Computed values

1. Ti$_{5}$Pd (110) (#123), 8.2 Å thick film: r2SCAN+rVV10 surface energy γ 2.04 J m-2
2. NiZnAs (P4/nmm), (001) surface, 5.5 Å film: DFT (LDA) (remark: doubtful: it includes the strain energy of another functional's geometry) surface energy γ 1.11 J m-2
3. LaY$_{2}$In$_{6}$ (10$\bar{1}$0) (#191), 7.4 Å thick film: DFT-r2SCAN surface energy γ 0.79 J m-2
4. Sn$_{4}$PSe$_{3}$ (100) (#139), 5.8 Å thick film: DFT-r2SCAN surface energy γ 0.17 J m-2
5. ScAuAgGa (110) (#216), 4.6 Å thick film: DFT-r2SCAN surface energy γ 1.06 J m-2
6. Ag$_{3}$Cu$_{2}$Al$_{3}$ (11$\bar{2}$0) (#156), 5.7 Å thick film: DFT-HSE06 (remark: doubtful: it includes the strain energy of another functional's geometry) surface energy γ 0.93 J m-2
7. Mg$_{4}$NiCu$_{2}$ (0001) (#166), 14.0 Å thick film: DFT-PBEsol surface energy γ 0.89 J m-2
8. BaMgS2 (Pnma), (001) surface, 20.7 Å film: MACE-MPA-0+D3(BJ) (machine-learned potential) surface energy γ 0.76 J m-2
9. RhAsP (001) (#14), 11.0 Å thick film: PET-OMAD-S (machine-learned potential) surface energy γ 1.23 J m-2
10. ZrSnO$_{4}$ (100) (#119), 4.0 Å thick film: DFT (LDA) (remark: doubtful: it includes the strain energy of another functional's geometry) surface energy γ 1.11 J m-2
11. Ba$_{2}$RhPdGa (100) (#129), 8.9 Å thick film: DFT-PBEsol surface energy γ 0.74 J m-2
12. HfIrCuAl (110) (#216), 11.0 Å thick film: DFT-r2SCAN surface energy γ 1.80 J m-2
13. geikielite (MgTiO$_{3}$), (10$\bar{1}$1) face, 8.3 Å thick film: rigid-ion Morse (force field) surface energy γ 1.78 J m-2
14. GaAl$_{2}$C (10$\bar{1}$0) (#194), 7.9 Å thick film: DFT-PBEsol surface energy γ 1.52 J m-2
15. YNiZnSi$_{2}$ (100) (#119), 7.8 Å thick film: DFT (LDA) (remark: doubtful: it includes the strain energy of another functional's geometry) surface energy γ 2.03 J m-2
16. La3FeGa3Ge2 (P-62m), (10-10) surface, 18.5 Å film: HSE03 (remark: doubtful: it includes the strain energy of another functional's geometry) surface energy γ 0.89 J m-2
17. InGaAl2P2Sb2 (Cm), (010) surface, 10.4 Å film: PET-OMAD-S (machine-learned potential) surface energy γ 0.49 J m-2
18. Ag$_{2}$GaS$_{3}$ (010) (#9), 12.0 Å thick film: DFT-HSE06 (remark: doubtful: it includes the strain energy of another functional's geometry) surface energy γ 0.42 J m-2
19. Cd5S3Te2 (Imm2), (100) surface, 6.5 Å film: PET-OMat-S (machine-learned potential) surface energy γ 0.27 J m-2
20. Na2HgF4 (C2/m), (001) surface, 10.2 Å film: DFT-PBEsol surface energy γ 0.24 J m-2
21. YRuSi (P4/nmm), (100) surface, 6.2 Å film: HISS (remark: doubtful: it includes the strain energy of another functional's geometry) surface energy γ 1.96 J m-2
22. NbW3Mo8 (Cmmm), (010) surface, 9.4 Å film: vdW-DF (remark: doubtful: it includes the strain energy of another functional's geometry) surface energy γ 3.25 J m-2
23. SrIrBN (100) (#129), 16.9 Å thick film: MACE-MPA-0 (machine-learned potential) surface energy γ 1.43 J m-2
24. TaAuAg (110) (#129), 8.1 Å thick film: DFT-PBEsol surface energy γ 1.87 J m-2
25. MnFeSi (P-62m), (10-10) surface, 16.4 Å film: DFT-PBEsol surface energy γ 2.75 J m-2
26. NaGeP (P63mc), (11-20) surface, 7.2 Å film: DFT-r2SCAN surface energy γ 0.78 J m-2
27. TaCo$_{2}$Al (110) (#225), 8.3 Å thick film: EAM (force field) surface energy γ 1.64 J m-2
28. BaAgF$_{6}$ (010) (#12), 3.8 Å thick film: r2SCAN+D3(BJ) surface energy γ 0.32 J m-2
29. WSnF5 (C2/c), (100) surface, 8.4 Å film: PET-MAD-S 1.6 (machine-learned potential) surface energy γ -0.05 J m-2
30. LaAg$_{2}$Zn (10$\bar{1}$0) (#166), 7.9 Å thick film: DFT-PBEsol (remark: doubtful: the cells may differ in a second way, such as a distortion that only some of them made, so their differences needn't come from the stated change) surface energy γ 0.93 J m-2
31. NiGaO3 (R-3), (100) surface, 8.2 Å film: HSE03 (remark: doubtful: it includes the strain energy of another functional's geometry) surface energy γ 1.31 J m-2
32. Cd2Hg2ZnS5 (I-4m2), (100) surface, 4.0 Å film: SevenNet-l3i5+D3(BJ) (machine-learned potential) surface energy γ 0.41 J m-2